DFT results

Calculations on the band of the free N-H stretch of hydrogen-bonded NH2 bonded to Si (the higher in wavenumber of 2 such; one mode per cell) at the reacting site after the step N-HfCl(NH2)2* + NH3 → N-Hf(NH2)3* + HCl (earlier: HfCl4 binds at N-H and loses Cl as HCl, then NH3 replaces the grafted group's Cl with NH2, releasing HCl (twice)) on (0001)-oriented β-Si3N4 with 6.0 NH2 and 6.0 NH surface species per nm² (slab model with a cell area of 1.5 nm²) with DFT (PBEsol) (remark: such values missed their lab check in r2SCAN+rVV10; the product may have lower forms) yield a harmonic wavenumber of 3448 cm-1.
With DD-r2SCAN, we obtain for C substituting for N paired with Ga substituting for Al in AlN (ground-state structure at each charge state q) (remark: not checked against measurements) a relaxation volume (charge -1, Fermi level at the valence band top) of 6.2 Å³, a relaxation volume (charge -1, Fermi level at the conduction band bottom) of -0.8 Å³, a slope of the formation energy with tensile biaxial strain in the (001) plane (charge -1, Fermi level at the valence band top) of -237 meV/% and a slope of the formation energy with tensile strain under uniaxial stress along [100] (charge -1, Fermi level at the valence band top) of -84 meV/%.
With LAK on r2SCAN geometries, we obtain for an O atom (bonded to 3 Ga; 2.62 Å from the defect) at an O vacancy holding two H (charge 0; as two H on metals; the missing O was bonded to 2 Ga and 1 Zn; nearest metals Ga at 1.8 Å, Zn at 2.0 Å, Zn at 3.0 Å, Zn at 3.1 Å and Ga at 3.2 Å) in amorphous gallium zinc oxide with an atomic Ga:Zn ratio of 1:1 (remark: such values missed their lab check; a learned potential made the glass; includes a lasting rearrangement of the glass) a quadrupole coupling C_Q of ¹⁷O of 4.38 MHz.
Calculations on a freestanding (110) thin film (t = 3.99 nm) of Nb (Im-3m, cubic) (thickness of 17 atomic planes) with DFT (r2SCAN) (remark: not checked against measurements) yield an excess energy over the bulk crystal (0 K) of 0.126 eV/atom and an excess energy per nominal surface area (0 K) of 2.19 J/m².
Calculations on a Si atom (in C5H13O2Si; bonded to 2 O and C, and to W of the surface) of reacted Si(nPr)(OMe)3 (split into C5H13O2Si (on W) and CH3O (on W)) on bare W(110) (coverage 0.67 per nm²) with r2SCAN ΔSCF on r2SCAN+rVV10 geometries (remark: not checked against measurements; other products may be lower) yield a core-level Si 2p3/2 binding-energy shift (relative to Si bonded to 3 O and C in gaseous Si(nPr)(OMe)3, after adding the adsorbate-free surface's work function) of -1.40 eV, an initial-state part of the Si 2p3/2 shift (relative to Si bonded to 3 O and C in gaseous Si(nPr)(OMe)3, after adding the adsorbate-free surface's work function) of 1.51 eV and a final-state (screening) part of the Si 2p3/2 shift (relative to Si bonded to 3 O and C in gaseous Si(nPr)(OMe)3, after adding the adsorbate-free surface's work function) of -2.91 eV.
With DFT (r2SCAN), we obtain for O_i point defect near the interface of a-ZrO2 on a-Al2O3 (in Al2O3 (amorphous), d = 1.5 Å from interface 1, bonded neighbours 1 Al + 3 Zr and 3 Al + 1 Zr in charge states +2 and -2, respectively) (remark: one site in one model; the glass itself may hold the carrier; includes a wider rearrangement of the stack; not converged with the cell's size; the same calculation in HSE06 missed its lab check) a transition level above valence band of amorphous ZrO2 (0/-2) of 0.77 eV.
Calculations on rock salt GaN with Be on 8.33% of the cation sites and Ge on 8.33% of the cation sites (stress-free, one quasi-random Ga40Be4Ge4N48 cell) with DFT-LDA (remark: not checked against measurements) yield a lattice constant a of 4.173 Å.
With r2SCAN+rVV10, we obtain for the reaction SiH3(g) + H* → SiH4(g) (abstraction by a radical) at a surface Si atom that is rebonded to a step on Si(001)-(2×1)-H surface with SB steps (rebonded) (4.73 nm² simulation cell) (remark: this method missed its lab check on barriers; a barrierless path may exist) a transition-state energy (relative to the separated reactants) of -0.11 eV and a reverse barrier (from the adsorbed products) of 0.61 eV.
With PBEsol ΔSCF on r2SCAN+rVV10 geometries, we obtain for a Zn atom (in C2H5Zn; bonded to C, and to O of the surface) of the adsorbed product of the step O-H* + ZnEt2 → O-ZnEt* + C2H6 on Si0.5Ge0.5(100), with OH on each dimer's Si and H on its Ge, on alternate sides of the row (coverage 0.82 per nm²) (remark: not checked against measurements; one random arrangement of the alloy; the product may have lower forms) a core-level Zn 2p3/2 binding-energy shift (relative to Zn bonded to 2 C in gaseous ZnEt2) of -0.95 eV.
Calculations on oxygen vacancy (V_O) in amorphous indium hafnium zinc oxide with In:Hf:Zn = 3:1:2 with DFT (r2SCAN) (remark: a learned potential made the glass; not checked against measurements; the RPA puts such levels lower in energy; some of its traps are shallow in r2SCAN, and may ionise in a larger cell; leaves out sites that trap nothing; at some sites another trap is over 1 eV lower) yield a standard deviation over sites of the transition level (+2/0) of 0.51 eV, a standard deviation over sites of the transition level (+2/0, after any downhill hop at each charge) of 0.44 eV and a standard deviation over sites of the transition level (+2/0, with both charges kept at one site) of 0.38 eV.
Calculations on P on N's site next to a vacancy of Ga in wurtzite GaN (P63mc) (net spin 1 μB at charge -2 and 0 μB at charge -3) with HISS (remark: the same atoms are lower as another defect; such values missed their lab check) yield an emission width at 0 K (hole capture at charge -3) of 0.37 eV.
With optB88-vdW//rev-vdW-DF2, we obtain for H2* dissociation to 2 H* on Mo(321) + 1.8 PhEt/nm² (1.67 nm² cell, PhEt: ethylbenzene) (remark: the same calculation in rev-vdW-DF2 missed its lab check on clean surfaces' barriers) a reverse activation barrier from the separately adsorbed products of 1.22 eV and an energy of the transition state relative to the gas-phase reactant of -0.25 eV.
With RPBE, we obtain for a threefold-coordinated Si atom bonded to two Ge and one O close to the interface between a HfO2/SiO2 bilayer and Si0.75Ge0.25(001) epitaxially strained to Si (0.4 Å into the Si0.75Ge0.25 from interface 4, the lower (001) face of Si0.75Ge0.25 against SiO2, total charge 0, reaction: Si-H + H2S → Si-SH + H2) (remark: one path at one site in one model; the products have a lower arrangement; not checked against measurements) an energy of the final state relative to the neutral passivated site alone and H2S in the gas of 0.77 eV.
With PBEsol on HSE06 geometries, we obtain for Pd substituting for Zr in monoclinic ZrO2 (P2_1/c, monoclinic) (charge -1, spin 1/2, about C1 symmetry, nucleus: Pd with 6 O at 1.97 to 2.25 Å, part of the defect and with the most spin) a net spin on the atom (in its Voronoi cell) of 0.576 electrons.
With DFT (r2SCAN), we obtain for a V_O–N complex near the a-Al2O3/β-Ga2O3(-201) interface (1.1 Å into the a-Al2O3 from interface 1) (remark: one site in one model; a metastable level in HSE06; the glass itself may hold the carrier; the same calculation in HSE06 missed its lab check) a transition level above valence band of β-Ga2O3 (+1/0) of 0.74 eV.
Calculations on C substituting for O in MgO (total spin moment of 1 μB in the +3 charge state and 2 μB in the +2 charge state, with a metastable structure in the +2 charge state) with HISS (remark: it has rearranged away from the named sites; one charge is never the lowest (negative U); such values missed their lab check) yield a vertical emission energy if radiative (electron capture at charge +3) of 1.36 eV, a vertical photoionization energy (electron release from charge +2) of 4.78 eV, a vertical emission energy if radiative (hole capture at charge +2) of 3.03 eV and a vertical photoionization energy (hole release from charge +3) of 6.45 eV.